Calculations on the etch step (*O)(*Si)(*SiF)SiF + HF(g) → (*Si)(*SiF)SiF2···*OH (HF adding across the Si-O back bond; O inserted in one of its back bonds) on Si(100)-(2×1), with one F on each dimer atom (1.18 nm² cell) with transition-state theory on rev-vdW-DF2//r2SCAN+rVV10 (remark: r2SCAN+rVV10 missed its lab check on barriers) yield a log10 reaction rate (s⁻¹ per free site, from gas, 1 Torr, 25 °C) of -8.4, a log10 reaction rate (s⁻¹ per free site, from gas, 1 Torr, 250 °C) of -3.6, a log10 reaction rate (s⁻¹ per free site, from gas, 1 Torr, 600 °C) of -1.1, a log10 k (k in s⁻¹, reaction from the adsorbed state, 25 °C) of -4.6, a log10 k (k in s⁻¹, reaction from the adsorbed state, 250 °C) of 2.4 and a log10 k (k in s⁻¹, reaction from the adsorbed state, 600 °C) of 6.1. Calculations on the reaction O-WF5* + Si2H6 → O-WHF4* + SiH2(SiH3)F (ligand swap with a co-reactant; following O-H* + WF6 → O-WF5* + HF; the grafted W is bonded to one O of the surface) on α-cristobalite SiO2(101) with 4.9 single silanols per nm² (1.63 nm² cell) with transition-state theory on rev-vdW-DF2//r2SCAN+rVV10 (remark: not checked against measurements) yield a base-10 logarithm of the per-site rate (s⁻¹, per free site) of barrier crossing from the gas at 1 Torr and 100 °C of -10.1, a base-10 logarithm of the per-site rate (s⁻¹, per free site) of barrier crossing from the gas at 1 Torr and 200 °C of -7.8, a base-10 logarithm of the per-site rate (s⁻¹, per free site) of barrier crossing from the gas at 1 Torr and 300 °C of -6.3, a base-10 logarithm of the per-site rate (s⁻¹, per free site) of barrier crossing from the gas at 1 Torr and 400 °C of -5.2, a log10 of the surface reaction rate constant in s⁻¹, starting from the adsorbed state, at 100 °C of -3.0 and a log10 of the surface reaction rate constant in s⁻¹, starting from the adsorbed state, at 200 °C of 0.0. With transition-state theory on ωB97M-V//r2SCAN+rVV10, we obtain for the reaction SiH4(g) + Cl* → H* + SiH3Cl(g) (exchange with a surface group; the two bonds swap partners) at a surface Ge atom next to Si on Cl-covered Si(001)-2×1 (2.36 nm² cell) (remark: not checked against measurements; other bonds change too) a base-10 logarithm of the per-site rate (s⁻¹, per free site) of barrier crossing from the gas at 1 Torr and 400 °C of -6.6, a base-10 logarithm of the per-site rate (s⁻¹, per free site) of barrier crossing from the gas at 1 Torr and 600 °C of -4.4, a base-10 logarithm of the per-site rate (s⁻¹, per free site) of barrier crossing from the gas at 1 Torr and 800 °C of -2.9 and a base-10 logarithm of the per-site rate (s⁻¹, per free site) of barrier crossing from the gas at 1 Torr and 1000 °C of -1.9. Calculations on the reaction SiH3Cl(g) → SiH2Cl* + H* (dissociative adsorption) at two bonded surface atoms (bare Ge and bare Ge) on otherwise H-passivated Ge(110) surface (slab model with a 1.36 nm² lateral cell) with transition-state theory on r2SCAN+rVV10 (remark: this method missed its lab check on barriers) yield a base-10 logarithm of the per-site rate (s⁻¹, per free site) of barrier crossing from the gas at 1 Torr and 300 °C of -0.8, a base-10 logarithm of the per-site rate (s⁻¹, per free site) of barrier crossing from the gas at 1 Torr and 400 °C of -0.4, a base-10 logarithm of the per-site rate (s⁻¹, per free site) of barrier crossing from the gas at 1 Torr and 500 °C of -0.2, a log10 of the surface reaction rate constant in s⁻¹, starting from the adsorbed state, at 300 °C of 6.9, a log10 of the surface reaction rate constant in s⁻¹, starting from the adsorbed state, at 400 °C of 7.6 and a log10 of the surface reaction rate constant in s⁻¹, starting from the adsorbed state, at 500 °C of 8.1. With transition-state theory on r2SCAN+rVV10, we obtain for the etch step (*N)2(*NH)SiF + CHF3(g) → (*N)2SiF2 + *NH(CHF2) (CHF3 breaking the Si-N back bond (to *NH)) on β-Si3N4(0001) with a NH2 coverage of 6.0 nm⁻² and a NH coverage of 6.0 nm⁻² (periodic surface cell, 1.50 nm² in area) (remark: this method missed its lab check on barriers) a log10 of the rate per empty site in s⁻¹ for gas-phase reactant at 1 Torr crossing the barrier at 25 °C of -68.0, a log10 of the rate per empty site in s⁻¹ for gas-phase reactant at 1 Torr crossing the barrier at 250 °C of -38.7, a log10 of the rate per empty site in s⁻¹ for gas-phase reactant at 1 Torr crossing the barrier at 600 °C of -22.9, a log10 of the surface reaction rate constant in s⁻¹ at 25 °C, from the adsorbed state of -63.1, a log10 of the surface reaction rate constant in s⁻¹ at 250 °C, from the adsorbed state of -31.5 and a log10 of the surface reaction rate constant in s⁻¹ at 600 °C, from the adsorbed state of -14.6.